Simulation summary

DFT (LDA) gives tetragonal Al2CuCoIr2Ti2 (P-4m2, tetragonal) (spins parallel) a volume per atom of 13.2 Å³ per atom.